First-principles data

Task: estimate the r2SCAN on HSE06 geometries result for Ni_Ti in rutile (titanium(IV) oxide) (charge +2, spin 1, about Cs symmetry, nucleus: Ni with 6 O at 1.85 to 1.87 Å, part of the defect, 1.86 Å from the atom with the most spin) (remark: not checked against measurements; a lower, rearranged state exists; the ground state is unsure; the sign means little, as η is near 1).
Answer: NQCC of ⁶¹Ni -5.66 MHz

Q: What does PBEsol on HSE06 geometries give for Ni_Y in C-type yttrium(III) oxide (charge -2, spin 1/2, on the Y site with 6 O at a mean 2.28 Å, about C1 symmetry, nucleus: Ni with 3 O at 2.01 to 2.06 Å, part of the defect and with the most spin) (remark: not checked against measurements)?
A: The NQCC of ⁶¹Ni is 30.9 MHz.

Task: estimate the PBEsol on HSE06 geometries result for Ni on La's site in hexagonal La2O3 in P-3m1 (charge 0, spin 3/2, about C3v symmetry, nucleus: Ni with 4 O at 1.86 to 1.94 Å, part of the defect and with the most spin) (remark: not checked against measurements).
Answer: NQCC of ⁶¹Ni -34.1 MHz

Task: estimate the hybrid DFT (HSE06) result for Ni on C's site in C in Fd-3m (charge -1, spin 3/2, about Td symmetry, nucleus: Ni with 4 C at 1.77 Å, part of the defect and with the most spin) (remark: not checked against measurements).
Answer: NQCC of ⁶¹Ni 0.00 MHz